Crystal; Space group; Method; Calculated smallest direct gap [eV]
Mg2HgTe3; Cmc21; HSE; 2.19
GeAs2O7; P-1; r2SCAN+rVV10; 3.52